Simulation summary

Q: What does r2SCAN give for the (30-31) Co3Ni surface (P6_3/mmc)?
A: The surface energy γ is 2.60 J/m^2.

Q: What does r2SCAN+rVV10 give for the (1-10) RuIn32As7P24 surface (P1)?
A: The surface energy γ is 0.75 J/m^2.

Q: What does r2SCAN give for the (001) Y2TiN surface (Immm)?
A: The surface energy γ is 0.87 J/m^2.

Task: estimate the r2SCAN result for the (01-12) Ag24S8BrF7 surface (R3) (remark: perhaps lowered by a distortion).
Answer: surface energy γ 0.28 J/m^2

Q: What does r2SCAN give for the (100) Mg15MnS16 surface (Im-3m)?
A: The surface energy γ is 0.50 J/m^2.

Q: What does RPBE give for the (121) BaPd5As2 surface (Immm) (remark: perhaps lowered by a distortion)?
A: The surface energy γ is 0.54 J/m^2.

Task: estimate the r2SCAN result for the (001) surface of Ta18CdGe11 (C2).
Answer: surface energy γ 1.75 J/m^2

Q: What does r2SCAN give for the (110) Zr2Be3Si surface (Fmmm)?
A: The surface energy γ is 2.29 J/m^2.

Task: estimate the r2SCAN+rVV10 result for the (100) Tl5Nb2S4Br9 surface (Immm).
Answer: surface energy γ 0.20 J/m^2

Task: estimate the r2SCAN result for the (001) HfVO4 surface (C2/m).
Answer: surface energy γ 0.92 J/m^2

Task: estimate the r2SCAN result for the (02-21) surface of Nd2Fe4Rh13 (R3m).
Answer: surface energy γ 2.06 J/m^2

Q: What does r2SCAN give for the (010) Sc3AuN surface (Imma)?
A: The surface energy γ is 1.54 J/m^2.

Task: estimate the r2SCAN result for the (11-20) surface of BaNb4O11 (P6322).
Answer: surface energy γ 0.83 J/m^2

Task: estimate the r2SCAN+rVV10 result for the (110) Ba2HfS4 surface (I4/mmm).
Answer: surface energy γ 0.65 J/m^2

Task: estimate the r2SCAN result for the (041) ZnGa surface (Cmcm).
Answer: surface energy γ 0.51 J/m^2

Task: estimate the r2SCAN+rVV10 result for the (10-11) CuPt-ordered InSb0.5As0.5 surface (R3m).
Answer: surface energy γ 0.67 J/m^2

Q: What does r2SCAN give for the (0001) Sn2NbSb(PO4)6 surface (R3) (remark: may be polar)?
A: The surface energy γ is 1.17 J/m^2.

Q: What does r2SCAN give for the (301) Mo9NiSi6 surface (I-42m) (treated as non-magnetic)?
A: The surface energy γ is 2.59 J/m^2.

Q: What does r2SCAN give for the (10-10) surface of La3Pt5 (P-62m)?
A: The surface energy γ is 1.18 J/m^2.

Task: estimate the r2SCAN result for the (10-13) surface of Sc2Hf3N4 (P-3m1).
Answer: surface energy γ 1.59 J/m^2

Task: estimate the r2SCAN result for the (110) MgTiGa2 surface (P4/mmm).
Answer: surface energy γ 1.10 J/m^2

Q: What does r2SCAN+rVV10 give for the (100) Au3Al(NO2)4(NO3)16 surface (P-1)?
A: The surface energy γ is 0.22 J/m^2.

Task: estimate the r2SCAN result for the (110) surface of Co16PtSi15 (Fm-3m).
Answer: surface energy γ 1.33 J/m^2

Q: What does r2SCAN give for the (101) surface of LaIn3Al8Sb12 (P1)?
A: The surface energy γ is 0.52 J/m^2.